Compound	Symmetry	Case	Functional	Ionisation energy [eV]
BeZn3S2Se2	R3m	(11-20) surface, 5.7 Å film	DFT-HSE06	6.60